Calculated properties

We ran rev-vdW-DF2//r2SCAN+rVV10 on the reaction [C11H19O2]* + Ru(tmm)(CO)3 → [C11H19O2]Ru(tmm)(CO)2* + CO (Ru(tmm)(CO)3 = tricarbonyl(trimethylenemethane)ruthenium) at a full inhibitor layer of 2,2,6,6-tetramethyl-3,5-heptanedione (enol) (bound by Hthd → C11H19O2* + ½ H2; 1.3 per nm²) on clean Cu(111) (supercell area of 1.48 nm²) (remark: not checked against measurements) and found that its final-state energy with products adsorbed, relative to reactants at infinite separation is 0.83 eV and its overall reaction energy, separated reactants to separated products is 1.29 eV.

We ran rev-vdW-DF2 on TiI$_{2}$(ads) → TiI(ads) + I(ads) on TiSi(210) (Si termination, b < c < a setting) (remark: this method puts whole depositions too far uphill) and found that its energy of reaction with all species adsorbed separately is 0.98 eV.

We ran r2SCAN+rVV10//rev-vdW-DF2 on the reaction RuH(PF$_{3}$)$_{4}$* → Ru(PF$_{3}$)$_{4}$* + H* on Ru/Si-terminated CsCl-type RuSi(110) (remark: this method puts whole depositions too far uphill) and found that its energy of reaction with all species adsorbed separately is -0.69 eV.

When the elementary step Al(iPr-MeAMD)(C$_{2}$H$_{5}$)$_{2}$* → Al(C$_{2}$H$_{5}$)$_{2}$* + iPr-MeAMD* over NiAl(110) with mixed Al/Ni termination (iPr-amd: N,N'-diisopropylacetamidinate) is calculated with RPBE//rev-vdW-DF2 (remark: this method puts whole depositions too far uphill), the energy of reaction with all species adsorbed separately is 0.41 eV.

When the reaction Cl* + H* → HCl(g) (recombinative desorption) at neighbouring atoms of two dimers in one row (Ge-Cl and Ge-H) on strained Si$_{0.5}$Ge$_{0.5}$(001)-(2×1):H, lattice-matched in plane to Si (−2.0%), with the reaction site excluded from the H coverage (surface supercell of 2.36 nm²) is calculated with RPBE//r2SCAN+rVV10 (remark: not checked against measurements; a state with two lone dangling bonds may have a lower, spin-polarized form; one random arrangement of the alloy), the net reaction energy to the desorbed, separated products is 1.96 eV, the reaction energy, final state = products on the surface before desorption is 2.00 eV and the product desorption energy is -0.04 eV.

When the reaction Zr(CH3NCH2)* → Zr* + CH3NCH2* on Si-terminated ZrSi2(021) (axes c < a < b) is calculated with RPBE//rev-vdW-DF2 (remark: this method puts whole depositions too far uphill), the energy of reaction with all species adsorbed separately is 0.52 eV.

When the reaction O-H* + O-SiPh(OMe)2* → (O)2SiPh(OMe)* + MeOH (later ligand exchange; following O-H* + SiPh(OMe)3 → O-SiPh(OMe)2* + MeOH; the grafted Si is bonded to one O of the surface) on amorphous SiO2 with 4.1 OH per nm² (1.45 nm² cell) is calculated with rev-vdW-DF2//r2SCAN+rVV10 (remark: not checked against measurements; may be largely strain; one patch of a glass that a learned potential made), the net reaction energy to the desorbed, separated products is 1.33 eV, the reaction energy, final state = products on the surface before desorption is 0.95 eV and the product desorption energy is 0.38 eV.

When CH$_{3}$N(CH$_{2}$)CH$_{2}$(a) → CH$_{3}$N(CH)CH$_{2}$(a) + H(a) on the Mo(110) facet is calculated with r2SCAN+rVV10//rev-vdW-DF2 (remark: not checked against measurements), the energy of reaction with all species adsorbed separately is -0.43 eV.

We ran r2SCAN+rVV10 on the reaction Si-N + HBr → Si-Br + H-N of one molecule with one Si-N bond in Si$_{2}$N$_{2}$O in non-crystalline form (one typical site, r(Si–N) = 1.75 Å, CN of attacked Si = 2 O + 2 N, CN of leaving N = 3 Si, θ(Si–N–Si) = 131°, 132° from the reacting bond) (remark: this method missed its lab check on reaction energies; a learned potential made the glass) and found that its energy change on reaction, starting from the free gas and the gas-free glass (negative when favoured) is 1.79 eV.

We ran r2SCAN on r2SCAN+rVV10 geometries on the reaction La-O + HF → La-F + H-O of one molecule with one La-O bond in La$_{2}$O$_{3}$ in non-crystalline form (lowest located in a site search for this bond type) (remark: the same calculation in r2SCAN+rVV10 missed its lab check on reaction energies; a learned potential made the glass; the search is unsure in glasses with a metal; the attacked bond doesn't fully break) and found that its energy change on reaction, starting from the free gas and the gas-free glass (negative when favoured) is -3.02 eV.

When the step with initial state cyclo[C(C(CH$_{2}$)(CH$_{3}$))CHCHC(CH$_{3}$)(O)CHCH]* and final state cyclo[C(C(CH)(CH$_{3}$))CHCHC(CH$_{3}$)(O)CHCH]* + H* on Ru (10-11) is calculated with r2SCAN+rVV10//rev-vdW-DF2 (remark: not checked against measurements), the energy of reaction with all species adsorbed separately is -0.26 eV.

We ran RPBE//r2SCAN+rVV10 on the reaction N-SiH3* + NH2 → N-SiH2* + NH3 (hydrogen abstraction by a radical; following N-H* + SiH3(NiPr2) → N-SiH3* + HNiPr2; the grafted Si is bonded to one NH of the surface) on β-Si$_{3}$N$_{4}$(0001) surface with 6.0 NH$_{2}$/nm² and 6.0 NH/nm² (simulation cell of area 1.50 nm²) (remark: not checked against measurements) and found that its overall reaction energy ΔE (isolated reactants → isolated products) is -1.01 eV, its reaction energy ΔE$_{r}$ before product desorption, referenced to the separated reactants is -0.99 eV and its gaseous product desorption energy is -0.02 eV.

When the reaction CoCp(CO)2* + H* → Co(CO)2* + CpH* on Co/Si-terminated CoSi(100) is calculated with optB88-vdW//rev-vdW-DF2 (remark: this method puts whole depositions too far uphill), the energy of reaction with all species adsorbed separately is -0.53 eV.

We ran RPBE//rev-vdW-DF2 on the reaction CH2CCH* → CHCCH* + H* on Ni/Si-terminated NiSi(111) (remark: not checked against measurements) and found that its energy of reaction with all species adsorbed separately is 0.05 eV.

We ran RPBE//rev-vdW-DF2 on the Al(C2H5)Cl2* → AlCl2* + C2H5* reaction on aluminum-terminated γ-TiAl(110) (remark: this method puts whole depositions too far uphill) and found that its energy of reaction with all species adsorbed separately is 0.24 eV.

When the reaction Et* + H* → C2H6 (ligand's removal by adsorbed hydrogen; following C2H6 → Et* + H*) on clean Ir(111) (surface supercell of 1.02 nm²) is calculated with rev-vdW-DF2//r2SCAN+rVV10 (remark: not checked against measurements), the net reaction energy to the desorbed, separated products is 0.27 eV, the reaction energy, final state = products on the surface before desorption is 0.02 eV and the product desorption energy is 0.25 eV.